First-principles data

Within DFT-PBEsol, Zr2V2SnGe [Imma] is found to have a density of states within about 0.4 eV of the Fermi level of 0.566 states/eV per atom, a highest zone-centre vibration of the computed cell of 294.4 cm⁻¹ and an energy of mixing from ZrVSn and ZrVGe in the P4/nmm structure of 29.98 meV/atom.

Nb4WMo3 [P4/mmm] was studied in AM05, where its calculated band gap equals 0.0 eV.

Within DFT-PBEsol, BaMg3O4 [Cmmm] is found to have an electron effective mass of 0.28 electron masses.

InGa3As4 [I-42m] (at 6 GPa) was studied in CHGNet 0.3.0 (machine-learned potential) (remark: without LO-TO splitting), where its highest zone-center phonon equals 225 cm⁻¹.

Co2RhAl3 [P4/mmm] was studied in MACE-MPA-0 (machine-learned potential) (remark: without LO-TO splitting), where its highest zone-center phonon equals 354 cm⁻¹.

Within DFT-r2SCAN, NaLuO2 [P63/mmc] ([1-100] axis strained by +2%, remaining dimensions unchanged) (remark: without LO-TO splitting) is found to have a highest zone-center phonon of 509 cm⁻¹.

AgIn2PSe2 [I-4m2] ((001) biaxial strain, ε = +0.5%) was studied in DFT-HSE06, where its lattice constant a equals 4.225 Å, its lattice constant c equals 18.48 Å, its density equals 5.300 g/cm³, its mean distance to the nearest neighbour equals 2.597 Å, its shortest distance from P to its first shell of neighbours equals 2.561 Å and its longest distance from P to its first shell of neighbours equals 2.561 Å.

CdHgS2 [P3m1] was studied in SevenNet-0 (machine-learned potential), where its formation energy equals -0.4 eV per atom.

Within DFT-r2SCAN, Mg4Bi2O [I4/mmm] is found to have a density of 6.210 g/cm³, a mean distance to the nearest neighbour of 2.421 Å, a lattice constant a of 4.405 Å, a lattice constant c of 14.64 Å and a mean distance from the Mg site to its first shell of neighbours of 2.200 Å.

Hg2Ag3 [C2/m] was studied in MACE-MPA-0 (machine-learned potential), where its shear modulus (Hill average) equals 14.54 GPa, its Young's modulus (Hill average) equals 40.65 GPa, its Poisson's ratio (Hill average) equals 0.398, its longitudinal speed of sound in a polycrystal equals 2.655 km/s, its transverse speed of sound in a polycrystal equals 1.092 km/s and its elastic Debye temperature equals 136.2 K.

Ga3SbN2 [Cmc21] was studied in DFT-r2SCAN, where its calculated band gap equals 1.0 eV.

Within DFT-r2SCAN, V2WTi2 [R-3m] is found to have a resistivity from phonons at 300 K (in the basal plane) of 47.89 μΩ cm, a resistivity from phonons at 300 K (along c) of 79.28 μΩ cm, an electron-phonon coupling constant λ of 1.048 and an electrons' mean free path at 300 K of 1.671 nm.

Within TASK, Al4PAsSb2 [Amm2] (at the lattice parameters of Ga4PAsSb2) is found to have a calculated smallest direct gap of 1.611 eV.

Within DFT-r2SCAN, Rb2Na2ZrS3Se [P1] (at the lattice parameters of Cs2Na2ZrS3Se) is found to have a calculated smallest direct gap of 3.400 eV.

Within r²SCAN+SOC, Ca4SbAs [P4/mmm] is found to have a volume of 31 Å³ per atom.

Within MS2, TiGeO4 [I-4m2] (remark: doubtful: it includes the strain energy of another functional's geometry) is found to have a formation energy of -2.4 eV per atom.